Simulation summary

Crystal & Symmetry & Theory & Mean electronic relative permittivity & Long-wavelength refractive index (mean over directions) \\
\hline
Sr4Ca2P3At3 & C2/m & PBEsol & 6.413 & 2.532 \\